When S replacing As in zinc arsenide ZnAs2 (space group P4_32_12) (Wyck. 8b, frac. coords. 0.0 0.98 0.87) is calculated with r²SCAN with HSE06 band edges, the ZPL position for hole capture by a center of charge 0 is 1.09 eV, the lattice reorganization energy λ (h⁺ capture, initial q = 0) is 0.49 eV, the avg. phonon energy (h⁺ capture at q = 0) is 16 meV, the lower limit on the Huang–Rhys factor for hole capture by a center of charge 0 is 30.1, the classical barrier ΔEb for non-radiative hole capture in the 0 charge state is 0.18 eV and the emission peak energy for radiative hole capture in charge state 0 is 0.59 eV.
When intermetallic ScAg2In(100) surface (space group Fm-3m) (2 Ag termination above ScIn) is calculated with r2SCAN, the E_vac − EF is 4.15 eV.
When Na on Sr's site in Sr2MgH6 (space group P-3m1) is calculated with r²SCAN with HSE06 band edges, the E(1+/1−) - E_VBM is 1.28 eV and the E_CBM - E(1+/1−) is 2.45 eV.
When Al on Si's site next to B on Si's site in alpha-quartz SiO2 (space group P3221) is calculated with HSE06 (remark: the host may rearrange around Al_Si–B_Si(+1)), the Eb for Fermi energy at the valence band edge (positive means attraction) is 1.05 eV.
When a neutral Te vacancy in copper cadmium tin telluride Cu2CdSnTe4 (space group I-42m) (tellurium chemical potential at its upper limit) is calculated with r²SCAN+rVV10, the defect formation enthalpy ΔHf is 1.86 eV.
When ordered LaAu2Ge0.5Si1.5(100) surface (space group P-4m2) (LaAu2Si2 termination above LaAu2GeSi and, on the other side, LaAu2GeSi termination above LaAu2Si2) is calculated with r2SCAN, the mean specific surface energy is 1.05 J/m2 and the mean direction-averaged surface stress (tensile positive) is 2.5 N/m.
We ran r²SCAN with HSE06 band edges on La on Ag's site in La3AgSiS7 (space group P63) (in the growth that favours it most) (remark: further charges may be stable) and found that its formation energy (EF = Eg/2) is 1.62 eV.
When Si in dilute solid solution in niobium arsenide NbAs (space group I4_1md) is calculated with r2SCAN (remark: it replaces As; with a chemical potential of -1.25 eV for the replaced atom), the ΔH_sol (elemental solute reference) is -0.25 eV.
We ran r²SCAN with HSE06 band edges on Li replacing Sr in α-SrCN2 (space group Pnma) (remark: further charges may be stable) and found that its no. of unpaired electrons for defect charge 0 is 1 and its no. of unpaired electrons for defect charge -1 is 0.00.
When an O interstitial in alpha-LaB3O6 (under the most favorable growth conditions for the defect) is calculated with r²SCAN with HSE06 band edges (remark: further charges may be stable), the formation energy (EF = Eg/2) is -0.46 eV.
We ran HSE06 on As replacing Ge in Ge3SeS2 (space group P2_1/m) (2e Wyckoff site, (x, y, z) = (0.34, 0.25, 0.83)) (remark: further charges may be stable) and found that its E(1+/1−) - E_VBM is 0.70 eV and its E_CBM - E(1+/1−) is 0.19 eV.
We ran r2SCAN on intermetallic La5Ni2Al3(001) surface (space group Cmcm) (La3Al termination above Ni) and found that its E_vac − EF is 3.02 eV.
When migration of the Na interstitial in wurtzite AlN (+1 charge state) is calculated with HSE06 (remark: r2SCAN's barrier changed by +0.40 eV from the smaller supercell to the larger, so it may not be converged in the cell's size; r2SCAN's value in the smaller cell, where this and the later corrections are taken, differs from the larger cell's by 0.42 eV; this method missed its lab check), the E_mig (within the (0 0 1) plane) is 1.34 eV.
When the (01-12) surface of barium nickel oxide BaNi4O8 (space group R-3m) (2 O termination above BaNi2, from the bulk band edges) is calculated with HSE06, the electron affinity is 3.75 eV.
We ran HSE06 on Zn at an interstitial site in cubic Sc2O3 (space group Ia-3) (remark: further charges may be stable) and found that its E(2+/0) - E_VBM is 4.57 eV, its E_CBM - E(2+/0) is 1.15 eV, its E(0/2−) - E_VBM is 5.36 eV and its E_CBM - E(0/2−) is 0.35 eV.
We ran r2SCAN on SrBi2B4O10(01-1) surface (space group P-1) (O termination above O and Bi) and found that its energy of occupied surface states above the valence band maximum is 0.45 eV and its mean in-plane tensile surface stress is 0.0 N/m.
We ran r2SCAN on the vacancy-Al pair (V_O–Al_Hf) in ordered Hf0.5Zr0.5O2 (space group Pc) (long-range-ordered alloy) and found that its Eb for Al_Hf (q = 0) + V_O (q = +2) ⇌ (Al_Hf-V_O) (q = +2) (positive means attraction) is 0.77 eV, its Eb for Al_Hf (q = -1) + V_O (q = +2) ⇌ (Al_Hf-V_O) (q = +1) (positive means attraction) is 1.15 eV, its Eb for Al_Hf (q = -1) + V_O (q = +1) ⇌ (Al_Hf-V_O) (q = 0) (positive means attraction) is 0.86 eV, its Eb for Al_Hf (q = -1) + V_O (q = 0) ⇌ (Al_Hf-V_O) (q = -1) (positive means attraction) is 0.40 eV and its Eb for Al_Hf (q = -1) + V_O (q = -2) ⇌ (Al_Hf-V_O) (q = -3) (positive means attraction) is -0.25 eV.
When beta-TeO2(010) surface (O termination above Te, O and O, from the bulk band edges) is calculated with HSE06, the electron affinity is 3.59 eV.
When Mg replacing Sm in CsSmSiS4 (space group P2_12_12_1) is calculated with HSE06 (remark: 4f levels left out), the E(1+/1−) - E_VBM is 1.23 eV and the E_CBM - E(1+/1−) is 2.59 eV.
When interstitial Co in Pb2ZrTiO6 (space group R3m) is calculated with DD-RSH-CAM (remark: further charges may be stable), the ZPL energy for electron capture by the +3 charge state is 2.69 eV, the relaxation energy for electron capture in charge state +3 is 0.86 eV, the mean phonon energy Eph for capture of an electron by the +3 charge state is 69 meV, the lower limit of the Huang-Rhys parameter for electron capture at q = +3 is 12.5, the classical nonradiative multiphonon (NMP) barrier for electron capture in charge state +3 is 0.97 eV and the photoluminescence peak energy for radiative recombination of a conduction-band electron with the defect in charge state +3 is 1.83 eV.
When the (11-21) surface of ScMnGe (space group P-62m) (ending in MnGe over Sc and, on the other side, ending in 2 Ge over 2 Sc) is calculated with r2SCAN, the mean specific surface energy is 1.41 J/m2 and the mean direction-averaged surface stress (tensile positive) is 0.8 N/m.
When Ba2MgB2S6(001) surface (space group C2/m) (Ba termination above 2 S) is calculated with r2SCAN, the mean in-plane tensile surface stress is 0.2 N/m.
When a chemically disordered alloy of Ti0.5Zn0.5NiSb (space group F-43m) is calculated with r2SCAN, the average volume per atom is 17.1 Å3/atom.
We ran HSE06 on the Sn-Sn pair (Sn_C–Sn_C) in diamond (C) (remark: Sn_C–Sn_C(-2) may not be converged) and found that its metastable E(1−/2−) - E_VBM is 4.20 eV and its metastable E_CBM - E(1−/2−) is 1.10 eV.
We ran r²SCAN+rVV10 on SnSO4 (space group P-1) and found that its hull distance is 72 meV per atom, its cohesive energy is 4.49 eV per atom, its D_calc is 4.24 g/cm3 and its ΔEf with SOC is -1.493 eV per atom. Experimentally, SnSO4 (Pnma) has a density of 4.2 g/cm³ and a formation enthalpy of -887 kJ/mol.
When a Ti-on-Sr antisite in SrTiSiO5 (space group C2/c) is calculated with r²SCAN with HSE06 band edges (remark: further charges may be stable), the E(2+/1+) - E_VBM is 2.83 eV, the E_CBM - E(2+/1+) is 1.70 eV, the E(1+/0) - E_VBM is 4.49 eV and the E_CBM - E(1+/0) is 0.03 eV.
When an excess electron self-trapped as a small polaron in bismuth oxide Bi2O3 (space group P2_1/c) is calculated with r2SCAN, the self-trapping energy is 0.28 eV, the level position below the CBM is 1.56 eV and the strain energy of the distorted lattice is 1.28 eV.
We ran r2SCAN on the (010) surface of strontium rhodium oxide SrRh2O4 (space group Pmmn) (a half layer of Sr termination above 2 O) and found that its outward relaxation of surface Sr atoms relative to the slab center is -0.34 Å.
We ran r2SCAN on rock salt CaS(210) surface (CaS termination above CaS) and found that its outward relaxation of surface Ca atoms relative to the slab center is -0.14 Å and its outward relaxation of surface S atoms relative to the slab center is 0.02 Å.
We ran r2SCAN on a neutral B vacancy in MAB phase Mn2AlB2 (space group Cmmm) (B-rich) and found that its unrelaxed formation energy E_f is 1.92 eV and its change in total magnetization is 0.0 Bohr magnetons.
We ran HSE06 on N replacing O in strontium zirconium oxide Sr2Zr7O16 (space group R-3) (6c (0, 0, 0.43)) (remark: further charges may be stable) and found that its E(3+/2+) - E_VBM is 1.63 eV, its E_CBM - E(3+/2+) is 4.04 eV, its E(2+/1+) - E_VBM is 1.70 eV, its E_CBM - E(2+/1+) is 3.97 eV, its E(1+/1−) - E_VBM is 2.18 eV and its E_CBM - E(1+/1−) is 3.49 eV.
We ran r²SCAN with HSE06 band edges on a Ga-on-Ag antisite in chalcopyrite AgGaS2 (under the most favorable growth conditions for the defect) (remark: further charges may be stable) and found that its charge-state +2 formation energy (EF at the VB maximum) is -1.25 eV, its charge-state +1 formation energy (EF at the VB maximum) is 0.19 eV and its charge-state 0 formation energy (EF at the VB maximum) is 1.60 eV.